{"compound": "one Au atom on free-standing monolayer h-BN with a four-atom hole (one N and its three neighbours) whose 6 rim atoms are replaced by O", "method": "rev-vdW-DF2 on r2SCAN+rVV10 geometries", "remark": "the same calculation in r2SCAN+rVV10 missed its lab check; a site away from the opening is lower", "E_sheet + E_free atom − E_sheet+atom at the most stable site [eV]": 0.26, "energy of the most strongly bound site measured from the adatom state on the pristine sheet [eV]": 0.11}
{"compound": "single Fe adatom on a free-standing pristine 1H-MoTe2 monolayer", "method": "HSE06+rVV10 on r2SCAN+rVV10 geometries", "remark": "the same calculation in r2SCAN+rVV10 missed its lab check", "E_sheet + E_free atom − E_sheet+atom at the most stable site [eV]": 2.69, "saddle-point energy for permeation relative to the free atom [eV]": -0.68}
{"compound": "Pd adatom on a free-standing 1H-MoSe2 monolayer containing a single top-layer Se vacancy", "method": "rev-vdW-DF2 on r2SCAN+rVV10 geometries", "remark": "the same calculation in r2SCAN+rVV10 missed its lab check", "E_sheet + E_free atom − E_sheet+atom at the most stable site [eV]": 4.24, "saddle-point energy for permeation relative to the free atom [eV]": 0.41, "energy of the most strongly bound site measured from the adatom state on the pristine sheet [eV]": -2.07, "transition-state energy for passing through the sheet, relative to an adatom on the pristine sheet [eV]": 2.59}
{"compound": "single titanium adatom on suspended monolayer InSe without defects", "method": "r2SCAN+rVV10", "remark": "this method missed its lab check; a lower state that displaces an atom of the sheet isn't counted", "E_sheet + E_free atom − E_sheet+atom at the most stable site [eV]": 2.59, "ΔE at the most stable site vs. bulk Ti [eV]": 2.29}
{"compound": "single Ga atom on free-standing pristine h-BN monolayer", "method": "r2SCAN+rVV10", "remark": "this method missed its lab check", "E_sheet + E_free atom − E_sheet+atom at the most stable site [eV]": 0.32, "saddle-point energy for permeation relative to the free atom [eV]": 6.79, "ΔE at the most stable site vs. bulk Ga [eV]": 2.71, "transition-state energy for passing through the sheet, relative to bulk Ga [eV]": 9.82}
{"compound": "one Cr atom on a free-standing 1H-MoSe2 sheet with an O impurity on one Se site of the upper surface", "method": "rev-vdW-DF2 on r2SCAN+rVV10 geometries", "remark": "the same calculation in r2SCAN+rVV10 missed its lab check", "E_sheet + E_free atom − E_sheet+atom at the most stable site [eV]": 1.43, "saddle-point energy for permeation relative to the free atom [eV]": 0.01, "energy of the most strongly bound site measured from the adatom state on the pristine sheet [eV]": -0.29, "transition-state energy for passing through the sheet, relative to an adatom on the pristine sheet [eV]": 1.15}
{"compound": "single rhodium adatom on suspended monolayer InSe without defects", "method": "HSE06+rVV10 on r2SCAN+rVV10 geometries", "remark": "the same calculation in r2SCAN+rVV10 missed its lab check", "E_sheet + E_free atom − E_sheet+atom at the most stable site [eV]": 4.71, "saddle-point energy for permeation relative to the free atom [eV]": -2.71}
{"compound": "one Ru atom on a free-standing 1H-WSe2 monolayer with an Se tetravacancy, two adjacent sites vacant in both the top and bottom faces", "method": "HSE06+rVV10 on r2SCAN+rVV10 geometries", "remark": "the same calculation in r2SCAN+rVV10 missed its lab check", "E_sheet + E_free atom − E_sheet+atom at the most stable site [eV]": 4.98, "saddle-point energy for permeation relative to the free atom [eV]": -4.68, "energy of the most strongly bound site measured from the adatom state on the pristine sheet [eV]": -3.03, "transition-state energy for passing through the sheet, relative to an adatom on the pristine sheet [eV]": -2.74}
{"compound": "Mg (single atom) / free-standing pristine 1L 1T-ZrS2", "method": "RPBE on r2SCAN+rVV10 geometries", "remark": "the same calculation in r2SCAN+rVV10 missed its lab check; may not be converged", "E_sheet + E_free atom − E_sheet+atom at the most stable site [eV]": 1.46, "saddle-point energy for permeation relative to the free atom [eV]": 1.67}
{"compound": "Cu", "space_group": "Fm-3m", "system": "P-S pair (P on Cu's site and S on Cu's site), 108-site supercell, 4.44 Å apart, on lattice sites 4.37 Å apart, sharing 2 host neighbours", "method": "RPBE on rescaled r2SCAN geometries", "remark": "the same calculation in r2SCAN missed its lab check on indium's pairs in Cu and Ag", "binding energy (positive for attraction) [eV]": -0.036}
{"compound": "one Pt atom on free-standing monolayer 1H-TaS2 with two S vacancies, one in each face and as close as they can be", "method": "RPBE on rev-vdW-DF2 geometries", "remark": "the same calculation in r2SCAN+rVV10 missed its lab check", "E_sheet + E_free atom − E_sheet+atom at the most stable site [eV]": 5.94, "saddle-point energy for permeation relative to the free atom [eV]": -4.69, "energy of the most strongly bound site measured from the adatom state on the pristine sheet [eV]": -2.86, "transition-state energy for passing through the sheet, relative to an adatom on the pristine sheet [eV]": -1.61}
{"compound": "one strontium atom on a free-standing graphene sheet with a single carbon vacancy", "method": "RPBE on r2SCAN+rVV10 geometries", "remark": "the same calculation in r2SCAN+rVV10 missed its lab check", "E_sheet + E_free atom − E_sheet+atom at the most stable site [eV]": 2.97, "saddle-point energy for permeation relative to the free atom [eV]": 4.03, "energy of the most strongly bound site measured from the adatom state on the pristine sheet [eV]": -2.60, "transition-state energy for passing through the sheet, relative to an adatom on the pristine sheet [eV]": 4.39}
{"compound": "one Li atom on free-standing pristine monolayer 1H-WSe2", "method": "r2SCAN+rVV10", "remark": "this method missed its lab check", "E_sheet + E_free atom − E_sheet+atom at the most stable site [eV]": 1.20, "saddle-point energy for permeation relative to the free atom [eV]": 1.75, "ΔE at the most stable site vs. bulk Li [eV]": 0.42, "transition-state energy for passing through the sheet, relative to bulk Li [eV]": 3.37}
{"compound": "single Mn atom on free-standing monolayer 1H-WS2 with a single W vacancy", "method": "HSE06+rVV10 on r2SCAN+rVV10 geometries", "remark": "the same calculation in r2SCAN+rVV10 missed its lab check", "E_sheet + E_free atom − E_sheet+atom at the most stable site [eV]": 7.44, "energy of the most strongly bound site measured from the adatom state on the pristine sheet [eV]": -7.11}
{"compound": "lone rhenium adatom on suspended monolayer graphene with a single C vacancy whose 3 bordering atoms are all nitrogen substitutionals", "method": "r2SCAN+rVV10", "remark": "this method missed its lab check; a second code binds it more weakly; a lower state that displaces an atom of the sheet isn't counted", "E_sheet + E_free atom − E_sheet+atom at the most stable site [eV]": 4.42}
{"compound": "one W atom on free-standing monolayer 1H-MoS2 with a vacancy of one Mo and all its six S neighbours", "method": "rev-vdW-DF2 on r2SCAN+rVV10 geometries", "remark": "the same calculation in r2SCAN+rVV10 missed its lab check; includes a lasting relaxation of the sheet; the empty opening is metastable; a lower state that displaces an atom of the sheet isn't counted", "E_sheet + E_free atom − E_sheet+atom at the most stable site [eV]": 9.26, "energy of the most strongly bound site measured from the adatom state on the pristine sheet [eV]": -7.12}
{"compound": "one Cs atom on free-standing monolayer h-BN with a single B vacancy whose 3 rim atoms are replaced by O", "method": "RPBE on r2SCAN+rVV10 geometries", "remark": "the same calculation in r2SCAN+rVV10 missed its lab check", "E_sheet + E_free atom − E_sheet+atom at the most stable site [eV]": -0.01, "saddle-point energy for permeation relative to the free atom [eV]": 6.79, "energy of the most strongly bound site measured from the adatom state on the pristine sheet [eV]": -0.09, "transition-state energy for passing through the sheet, relative to an adatom on the pristine sheet [eV]": 6.70}
{"compound": "single Ta atom on free-standing monolayer 1H-MoS2 with a single Mo vacancy", "method": "rev-vdW-DF2 on r2SCAN+rVV10 geometries", "remark": "the same calculation in r2SCAN+rVV10 missed its lab check", "E_sheet + E_free atom − E_sheet+atom at the most stable site [eV]": 15.63, "energy of the most strongly bound site measured from the adatom state on the pristine sheet [eV]": -12.46}
{"compound": "single Y atom on free-standing graphene with a six-atom hole (one ring)", "method": "RPBE on r2SCAN+rVV10 geometries", "remark": "the same calculation in r2SCAN+rVV10 missed its lab check", "E_sheet + E_free atom − E_sheet+atom at the most stable site [eV]": 10.28, "energy of the most strongly bound site measured from the adatom state on the pristine sheet [eV]": -9.33}
{"compound": "one Al atom on a free-standing octahedral (1T) TiS2 monolayer missing one S atom from the upper face and a nearest S atom from the lower face", "method": "rev-vdW-DF2 on r2SCAN+rVV10 geometries", "remark": "the same calculation in r2SCAN+rVV10 missed its lab check; the empty opening is metastable", "E_sheet + E_free atom − E_sheet+atom at the most stable site [eV]": 3.01, "saddle-point energy for permeation relative to the free atom [eV]": -1.79, "energy of the most strongly bound site measured from the adatom state on the pristine sheet [eV]": 0.27, "transition-state energy for passing through the sheet, relative to an adatom on the pristine sheet [eV]": 1.49}
{"compound": "isolated zinc atom on a free-standing hexagonal BN monolayer with a quadruple vacancy, formed by removing one B atom and the three atoms bonded to it", "method": "RPBE on r2SCAN+rVV10 geometries", "remark": "the same calculation in r2SCAN+rVV10 missed its lab check", "E_sheet + E_free atom − E_sheet+atom at the most stable site [eV]": -0.16, "saddle-point energy for permeation relative to the free atom [eV]": 2.65, "energy of the most strongly bound site measured from the adatom state on the pristine sheet [eV]": 0.06, "transition-state energy for passing through the sheet, relative to an adatom on the pristine sheet [eV]": 2.55}
{"compound": "one Pd atom on free-standing monolayer 1T-TiS2 with one S vacancy in the upper face", "method": "rev-vdW-DF2 on r2SCAN+rVV10 geometries", "remark": "the same calculation in r2SCAN+rVV10 missed its lab check", "E_sheet + E_free atom − E_sheet+atom at the most stable site [eV]": 3.23, "saddle-point energy for permeation relative to the free atom [eV]": -2.14, "energy of the most strongly bound site measured from the adatom state on the pristine sheet [eV]": 0.18, "transition-state energy for passing through the sheet, relative to an adatom on the pristine sheet [eV]": 1.27}
{"compound": "Al", "space_group": "Fm-3m", "system": "F-H complex (off-center substitutional F at the Al site, interstitial H), 108-atom host supercell, solutes separated by 2.19 Å, 2 host atoms adjacent to both, 3 aluminum atoms around F and 4 around H", "method": "r2SCAN", "remark": "not checked against measurements; may include binding to the vacancy beside F; the interaction reaches far, so further shells and periodic images may matter", "binding energy (positive for attraction) [eV]": 0.170}
{"compound": "1T-PtSe2 monolayer, free-standing, with one top-side Se point vacancy and one Re atom", "method": "RPBE on r2SCAN+rVV10 geometries", "remark": "the same calculation in r2SCAN+rVV10 missed its lab check; a second code binds it more weakly; a lower state that displaces an atom of the sheet isn't counted", "E_sheet + E_free atom − E_sheet+atom at the most stable site [eV]": 4.04}